Calculated properties

[r2SCAN meta-GGA] AgSbH4F2 (I4/mmm, #139) (remark: doubtful: the cell and its end members may not have kept one structure): formation energy referenced to the Fm-3m phases of AgSbF6 and AgSbH6 = -3.505 meV/atom